{"formula": "AuGa2Pt2", "sg": "P4/mbm", "case": "(100) facet, t_film = 7.4 Å", "xc": "HSE06", "remark": "doubtful: it includes the strain energy of another functional's geometry", "surface energy [J/m2]": 1.32}
{"formula": "MnZr4", "sg": "I4/m", "case": "(101) facet, t_film = 8.9 Å", "xc": "HSE06", "remark": "doubtful: it includes the strain energy of another functional's geometry", "surface energy [J/m2]": 2.16}
{"formula": "Rh2PtSn", "sg": "P4/mmm", "case": "neutral Rh vacancy, 32-atom cell", "xc": "r2SCAN", "density of states within about 0.4 eV of the Fermi level [states/eV per atom]": 0.808}
{"formula": "K2Na2HgAs2", "sg": "R-3m", "xc": "r2SCAN", "volume [Å³/atom]": 33.4}
{"formula": "CuTe2Ti6", "case": "(10-10) surface slab, approximately 12 Å thick, indexed in the ordered unit cell, with Hf on the outermost Ti sites", "xc": "PBEsol", "work function [eV]": 3.76}
{"formula": "CMo2Pt", "sg": "P-3m1", "case": "(10-10) facet, t_film = 5.0 Å", "xc": "r2SCAN", "surface energy [J/m2]": 2.21}
{"formula": "AlAu2Hf3", "sg": "Fd-3m", "case": "substitutional cadmium impurity at the gold site, substitution level 1/8", "xc": "PBEsol", "substitution energy [eV]": 1.27}
{"formula": "CoPdNi2", "sg": "I-4m2", "case": "(100) surface, 7.1 Å film", "xc": "r2SCAN", "remark": "doubtful: it includes the strain energy of another functional's geometry", "surface energy [J/m2]": 2.09}
{"formula": "Hf5NiRu4", "sg": "P4/mmm", "case": "(110) facet, t_film = 9.0 Å", "xc": "HSE06", "density of states within about 0.2 eV of the Fermi level [states/eV per atom]": 0.526}
{"formula": "MnTiO3", "sg": "Pnma", "case": "(001) surface, 10.2 Å film", "xc": "PBEsol+U", "remark": "not the ground state", "largest spin moment on one atom [μB]": 4.639}
{"formula": "CrNi4", "sg": "I4/m", "case": "(001) facet, t_film = 6.9 Å", "xc": "PBEsol+DMFT", "theoretical band gap [eV]": 0.00}
{"formula": "BiNSr3", "sg": "P63/mmc", "case": "(11-20) facet, t_film = 7.2 Å", "xc": "PBEsol+D3(BJ)", "ionization energy [eV]": 1.69}